Task: estimate the PBE result for PbTi2SnO6 [P4/mmm, tetragonal] (at a pressure of 4.5 GPa) (remark: doubtful: the result may have an error that comes from the set-up or the analysis).
Answer: electron effective mass m* 0.66 m_e

Task: estimate the PBE result for Mg2CdZn3O6 [P3m1, trigonal] (under biaxial strain of +2% in the (11-20) plane, other dimensions fixed).
Answer: electron effective mass m* 0.20 m_e

Task: estimate the r2SCAN result for Tl3BiSe3 [R3m, rhombohedral].
Answer: electron effective mass m* 0.38 m_e

Q: What does r2SCAN give for ZrTiCo2Sb2 [P-4m2, tetragonal] (remark: doubtful)?
A: The electron effective mass m* is 1.74 m_e.